Computed values

A surface Rh atom (bonded to 9 Rh, and to C of the adsorbate; 0.1 Å above the adsorbate-free surface's top heavy atom; one of 2 alike) beside intact adsorbed C2H2 on bare Rh(111) (coverage 1.01 per nm²) was studied in PBEsol ΔSCF on r²SCAN+rVV10 geometries, where its BE(Rh 3d5/2) relative to the Fermi edge with single-line experimental calibration equals 307.09 eV and its XPS chemical shift of Rh 3d5/2 from the substrate component equals -0.13 eV.